DFT results

- AlGaPtIrZr2 [Amm2, orthorhombic]: DFT-r2SCAN average bond length from Ir to its 11 closest atoms 2.865 Å
- Al8Rh3Ir3 [Pm, monoclinic]: DFT-r2SCAN average bond length from Ir to its 11 closest atoms 2.686 Å, average bond length from Rh to its 11 closest atoms 2.660 Å